free-standing (-111) slab of monoclinic (P21/c) HfO<sub>2</sub> with 3 cation layers, 4 O replaced by 2 F apiece on each surface per 44 Å² cell
functional: r2SCAN+rVV10
remark: not checked against measurements; the k-mesh can miss a band edge
electron affinity (EA) based on the bulk conduction band edge, averaged over the top and bottom surfaces: 5.31 eV

free-standing (111) slab of monoclinic (P21/c) Hf<sub>0.5</sub>Zr<sub>0.5</sub>O<sub>2</sub> with 5 cation layers, alternating Hf/Zr atomic layers, clean surfaces
functional: r2SCAN+rVV10
remark: not checked against measurements; the k-mesh can miss a band edge
electron affinity (EA) based on the bulk conduction band edge, averaged over the top and bottom surfaces: 3.00 eV